Simulation summary

[HSE06 on r²SCAN geometries] In₂O₃ (amorphous), In atom (bonded to 5 O at 2.04 to 2.55 Å), quenched, defect-free, sample ID 2 (remark: such values missed their lab check, which had only other elements; a learned potential made the glass): nuclear quadrupole interaction constant C_Q(¹¹⁵In) = 317 MHz
[HSE06 on r²SCAN geometries] InGaZnO₄ (amorphous), In atom (bonded to 5 O; 2.51 Å from the defect) at interstitial H (charge -1; as a hydroxyl; nearest metals In at 2.5 Å, Ga at 2.6 Å, Ga at 2.7 Å, In at 2.8 Å and Ga at 2.9 Å) (remark: such values missed their lab check, which had only other elements; a learned potential made the glass; metals trap two of the electrons, and in HSE06 such forms are almost never as stable as charge +1): nuclear quadrupole interaction constant C_Q(¹¹⁵In) = 321 MHz
[r²SCAN] amorphous In-Ga-O with In:Ga = 3:1, In atom (bonded to 5 O at 2.08 to 2.24 Å), quenched, defect-free, sample ID 3 (remark: such values missed their lab check, which had only other elements; a learned potential made the glass): nuclear quadrupole interaction constant C_Q(¹¹⁵In) = -195 MHz, η (EFG) = 0.57
[LAK on r²SCAN geometries] a-InGaZnO (In:Ga:Zn = 1:1:2), In atom (bonded to 6 O; 3.62 Å from the defect) at an O vacancy (charge 0; the missing O was bonded to 1 Ga and 3 Zn; nearest metals Ga at 1.4 Å, Zn at 1.7 Å, Zn at 2.0 Å, Zn at 2.2 Å and In at 2.9 Å) (remark: such values missed their lab check, which had only other elements; a learned potential made the glass): nuclear quadrupole interaction constant C_Q(¹¹⁵In) = 321 MHz
[LAK on r²SCAN geometries] a-InGaZnO (In:Ga:Zn = 4:2:3), In atom (bonded to 5 O; 3.92 Å from the defect) at an O vacancy (charge 0; the missing O was bonded to 2 In and 2 Zn; nearest metals In at 2.1 Å, Zn at 2.1 Å, Zn at 2.6 Å, In at 3.2 Å and In at 3.5 Å) (remark: such values missed their lab check, which had only other elements; a learned potential made the glass; it may ionize in a larger cell; includes a lasting rearrangement of the glass): nuclear quadrupole interaction constant C_Q(¹¹⁵In) = 193 MHz
[r²SCAN] amorphous In-Ga-Zn oxide (In:Ga:Zn = 2:2:1), In atom (neighbours O at 2.12, 2.13, 2.18, 2.20 and 2.34 Å; H at 1.86 Å; nearest metal In at 3.04 Å; 1.86 Å from the defect) at interstitial H (charge -1; as H on metal; nearest metals In at 1.9 Å, In at 2.0 Å, Ga at 2.6 Å, Ga at 3.1 Å and In at 3.1 Å) (remark: such values missed their lab check, which had only other elements; a learned potential made the glass; usually not the lowest form at this charge): nuclear quadrupole interaction constant C_Q(¹¹⁵In) = -120 MHz, η (EFG) = 0.36
[r²SCAN] a-InGaZnO (In:Ga:Zn = 2:1:1), In atom (bonded to 5 O; 3.88 Å from the defect) (the lower in coupling of 2 such) at an O vacancy holding one H (charge +1; as H on metal; the missing O was bonded to 1 In, 1 Ga and 2 Zn; nearest metals In at 1.9 Å, Zn at 2.0 Å, Zn at 2.1 Å, Ga at 2.2 Å and Ga at 3.6 Å) (remark: such values missed their lab check, which had only other elements; a learned potential made the glass): nuclear quadrupole interaction constant C_Q(¹¹⁵In) = -283 MHz, η (EFG) = 0.59
[LAK on r²SCAN geometries] a-InGaZnO (In:Ga:Zn = 3:1:2), In atom (bonded to 5 O; 3.00 Å from the defect) at interstitial H (charge -1; as a hydroxyl; nearest metals Zn at 2.3 Å, In at 2.4 Å, In at 2.7 Å, In at 2.8 Å and In at 3.0 Å) (remark: such values missed their lab check, which had only other elements; a learned potential made the glass; metals trap two of the electrons, and in HSE06 such forms are almost never as stable as charge +1; includes a lasting rearrangement of the glass; the sign means little, as η is near 1): nuclear quadrupole interaction constant C_Q(¹¹⁵In) = 222 MHz
[LAK on r²SCAN geometries] a-InGaZnO (In:Ga:Zn = 10:1:1), In atom (bonded to 5 O; 2.57 Å from the defect) at interstitial H (charge +1; as a hydroxyl; nearest metals In at 2.5 Å, In at 2.6 Å, Zn at 2.8 Å, In at 3.1 Å and Ga at 3.3 Å) (remark: such values missed their lab check, which had only other elements; a learned potential made the glass): nuclear quadrupole interaction constant C_Q(¹¹⁵In) = -120 MHz
[r²SCAN with semicore states] a-InGaZnO (In:Ga:Zn = 2:1:2), In atom (bonded to 6 O at 2.07 to 2.51 Å), quenched, defect-free, sample ID 2 (remark: such values missed their lab check, which had only other elements; a learned potential made the glass): nuclear quadrupole interaction constant C_Q(¹¹⁵In) = -321 MHz
[r²SCAN] amorphous In-Zn-O with In:Zn = 1:1, In atom (bonded to 5 O; 2.10 Å from the defect) at an O vacancy (charge +2; the missing O was bonded to 2 In and 1 Zn; nearest metals In at 2.0 Å, In at 2.1 Å, Zn at 2.8 Å, Zn at 3.3 Å and Zn at 3.5 Å) (remark: such values missed their lab check, which had only other elements; a learned potential made the glass; the sign means little, as η is near 1): nuclear quadrupole interaction constant C_Q(¹¹⁵In) = 210 MHz, η (EFG) = 0.92
[r²SCAN] amorphous In-Ga-Zn oxide (In:Ga:Zn = 5:1:3), In atom (bonded to 6 O; to 5 O without the defect; 2.80 Å from the defect) at interstitial H (charge +1; as a hydroxyl; nearest metals Zn at 2.2 Å, Ga at 2.4 Å, In at 2.5 Å, In at 2.8 Å and In at 2.9 Å) (remark: such values missed their lab check, which had only other elements; a learned potential made the glass; the sign means little, as η is near 1): nuclear quadrupole interaction constant C_Q(¹¹⁵In) = -330 MHz, η (EFG) = 1
[HSE06 on r²SCAN geometries] amorphous In-Zn oxide (In:Zn = 2:1), In atom (bonded to 5 O; to 6 O without the defect; 2.91 Å from the defect) at interstitial H (charge +1; as a hydroxyl; nearest metals Zn at 2.4 Å, In at 2.7 Å, In at 2.7 Å, Zn at 2.8 Å and In at 2.9 Å) (remark: such values missed their lab check, which had only other elements; a learned potential made the glass; includes a lasting rearrangement of the glass): nuclear quadrupole interaction constant C_Q(¹¹⁵In) = 292 MHz
[r²SCAN] amorphous In-Ga-O with In:Ga = 1:1, In atom (bonded to 4 O; 3.46 Å from the defect) at an O vacancy holding one H (charge +1; as H on metal; the missing O was bonded to 3 In; nearest metals In at 2.0 Å, In at 2.1 Å, In at 2.5 Å, Ga at 3.2 Å and In at 3.5 Å) (remark: such values missed their lab check, which had only other elements; a learned potential made the glass): nuclear quadrupole interaction constant C_Q(¹¹⁵In) = 299 MHz, η (EFG) = 0.85
[HSE06 on r²SCAN geometries] a-InGaZnO (In:Ga:Zn = 1:3:2), In atom (bonded to 5 O; 3.93 Å from the defect) at an O vacancy holding one H (charge -1; as H on metal; the missing O was bonded to 2 In, 1 Ga and 1 Zn; nearest metals Ga at 1.8 Å, In at 1.9 Å, Zn at 2.6 Å, In at 3.0 Å and Ga at 3.6 Å) (remark: such values missed their lab check, which had only other elements; a learned potential made the glass; it may ionize in a larger cell; metals trap two of the electrons, and in HSE06 such forms are almost never as stable as charge +1): nuclear quadrupole interaction constant C_Q(¹¹⁵In) = -212 MHz
[r²SCAN with semicore states] a-InGaZnO (In:Ga:Zn = 4:1:1), In atom (bonded to 5 O at 2.09 to 2.21 Å), quenched, defect-free, sample ID 1 (remark: such values missed their lab check, which had only other elements; a learned potential made the glass): nuclear quadrupole interaction constant C_Q(¹¹⁵In) = 136 MHz